Computed values

triclinic La₆As₂P₃Se (space group P1̄), Sn_As defect, substitution level 1/6; PET-OMAD-S (machine-learned potential); substitution energy E_sub: 2.03 eV
orthorhombic MgK₂H₃F(100) surface (space group Immm), 9.9 Å thick film; DFT (LDA); theoretical band gap: 3.11 eV
rhombohedral PtNiO₃(112̄0) surface (space group R3̄), 10.3 Å thick film; r2SCAN+rVV10 (remark: not the ground state); ionization energy: 6.45 eV
tetragonal Al₂CuNiLa(100) surface (space group P4/nmm), 6.3 Å thick film; hybrid DFT (HSE06) (remark: doubtful: it includes the strain energy of another functional's geometry); surface formation energy: 1.31 J/m^2
tetragonal Fe₂GdB₂(101) surface (space group I4/mmm), 13.4 Å thick film; HSEsol (remark: doubtful: it includes the strain energy of another functional's geometry); surface formation energy: 1.62 J/m^2
trigonal Ga₂InAlO₆ (space group P3₁); DFT-PBEsol; optical absorption threshold at 10 per micron: 3.731 eV; optical reflectivity at a wavelength of 589 nm: 9.887 %; real refractive index (589 nm): 1.917; imaginary refractive index (589 nm): 0.000; real refractive index (193 nm): 1.880; imaginary refractive index (193 nm): 0.446
9R-RuBaO₃ (space group R3̄m), Bi_Ru defect (site 1 of 2), substitution level 1/6; hybrid DFT (HSE06); near-Fermi-level density of states (DOS, window half-width ≈ 0.4 eV): 0.326 states/eV per atom
Bi2SSeI2, Br substituting for I (site 2 of 2) in a sheet, 1 in 12; hybrid DFT (HSE06); theoretical largest spacing between adjacent energy levels near the Fermi level: 2.225 eV; theoretical HOMO-LUMO gap: 2.225 eV
ZrTiCu2Si4 (space group P4mm), neutral Ti vacancy, 32-atom cell; hybrid DFT (HSE06); near-Fermi-level density of states (DOS, window half-width ≈ 0.4 eV): 0.324 states/eV per atom
trigonal Pd₂IrMg₆ (space group P3̄m1), V_Pd (q = 0) defect, 36-atom simulation cell; SCAN; near-Fermi-level density of states (DOS, window half-width ≈ 0.4 eV): 0.341 states/eV per atom
tetragonal InNi₄Ca₂Sb₃ (space group P4̄m2), Sb_Ni (q = 0) defect (site 2 of 3), 30-atom simulation cell; DFT-PBEsol; near-Fermi-level density of states (DOS, window half-width ≈ 0.4 eV): 0.472 states/eV per atom
tetragonal CuThPO(101) surface (space group P4/nmm), 10.5 Å thick film; hybrid DFT (HSE06); theoretical band gap: 0.00 eV
tetragonal Ga₂Zr₂Ti (space group P4/mbm); DFT (r2SCAN); elastic tensor component C13: 87.06 GPa; elastic tensor component C33: 181.6 GPa; elastic tensor component C44: 104.9 GPa; highest spin magnetic moment among all atomic sites: 1.237 μ_B; isotropic Poisson ratio (VRH): 0.226; longitudinal sound velocity v_l (polycrystalline): 5.931 km/s
monoclinic Zn₃CdS₂Se₂ (space group Pm), S_Cd (q = 0) defect, 32-atom simulation cell; hybrid DFT (HSE06); avg. 1NN radial relaxation around the defect (+ outward, − inward): -0.015 Å; maximum atomic displacement in the host lattice: 0.235 Å
trigonal PtSeTe (space group P3̄m1), sheet, 1 layer thick; DFT (LDA); near-Fermi-level density of states (DOS, window half-width ≈ 0.2 eV): 0.400 states/eV per atom
trigonal TlYGeBr₆(112̄0) surface (space group P312), 3.6 Å thick film; hybrid DFT (HSE06) (remark: doubtful: the cell's symmetry or starting geometry may have kept it from a lower structure); surface formation energy: 0.14 J/m^2